First-principles data

| Formula | Symmetry | Case | Functional | Remark | Result |
|---|---|---|---|---|---|
| Y2Fe4Si3Ge | Amm2 | biaxially strained by -1.2% in the (001) plane | r²SCAN | - | density of states within about 0.2 eV of the Fermi level 0.892 states/eV per atom; energy relative to the unstrained cell 3.937 meV/atom; mean in-plane stress, positive in tension -3.333 GPa |
| Hf4RhIn | P4/mmm | - | r2SCAN+SOC | - | density of states within about 0.2 eV of the Fermi level 0.607 states/eV per atom |
| BaCaCuAg | Amm2 | at the lattice parameters of BaCaAuAg | HSE06 | - | density of states within about 0.2 eV of the Fermi level 0.571 states/eV per atom; mean Fermi velocity 4.658 10⁵ m/s |
| TiIn3 | I4/mmm | - | SCAN | - | density of states within about 0.2 eV of the Fermi level 0.475 states/eV per atom; mean Fermi velocity 4.848 10⁵ m/s |
| Cu2Zn4GeSi | P-6m2 | at the lattice parameters of Rh2Zn4GeSi | HSE06 | - | density of states within about 0.2 eV of the Fermi level 0.258 states/eV per atom |
| Ta3Ni | Pm-3n | at the lattice parameters of Ta3Pd | TM | - | density of states within about 0.2 eV of the Fermi level 1.050 states/eV per atom; largest spin moment on one atom 0.000 μB |
| InCu4Sn | F-43m | - | HSE06 | - | density of states within about 0.2 eV of the Fermi level 0.196 states/eV per atom |
| fluorite-type lanthanum dihydride | - | biaxially strained by +1% in the (110) plane | HISS | - | density of states within about 0.2 eV of the Fermi level 0.244 states/eV per atom; mean Fermi velocity 6.616 10⁵ m/s; energy relative to the unstrained cell 1.384 meV/atom; mean in-plane stress, positive in tension 1.467 GPa |
| Ta3Ru4Cu | Pmmm | - | MN12-L | - | density of states within about 0.2 eV of the Fermi level 0.310 states/eV per atom |
| MoTi2SiC4 | P3m1 | - | r²SCAN | - | density of states within about 0.2 eV of the Fermi level 0.318 states/eV per atom |
| Mo2Cr3Fe | R-3m | uniaxially strained by -3% along [11-20] | OFR2 | - | density of states within about 0.2 eV of the Fermi level 1.349 states/eV per atom; energy relative to the unstrained cell 9.787 meV/atom; uniaxial stress, positive in tension -8.598 GPa |
| Ni5In | C2/m | - | HSE06 | doubtful: the cell isn't fully relaxed | density of states within about 0.2 eV of the Fermi level 0.284 states/eV per atom; spin polarisation near the Fermi level -10.64 %; largest spin moment on one atom 0.933 μB |